DFT results

AgNb2PS10 (C2/c, monoclinic) by HSE → calculated least direct gap 2.24 eV, calculated band gap with spin-orbit coupling 2.24 eV
Ba2MnF6 (P-3m1, trigonal) by HSE → calculated least direct gap 5.93 eV
RbK2LiPb4 (Cmcm) by HSE → calculated least direct gap 0.72 eV, calculated band gap with spin-orbit coupling 0.52 eV, calculated least direct gap with spin-orbit coupling 0.65 eV
Li3LaBi2S6 (C2/m) by HSE → calculated least direct gap 2.84 eV, calculated band gap with spin-orbit coupling 2.06 eV, calculated least direct gap with spin-orbit coupling 2.32 eV
Sn2Cl3F (C2/m, monoclinic) by HSE → calculated least direct gap 3.48 eV, calculated band gap with spin-orbit coupling 3.24 eV, calculated least direct gap with spin-orbit coupling 3.45 eV
RbAgCu2Cl4 (I222) by HSE → calculated least direct gap 4.15 eV, calculated band gap with spin-orbit coupling 3.28 eV
CdMn2SnO6 (R3, rhombohedral) by HSE → calculated least direct gap 1.84 eV, calculated band gap with spin-orbit coupling 1.61 eV
C4H14MoN2S4 (P-1) by r2SCAN+rVV10 → calculated least direct gap 2.26 eV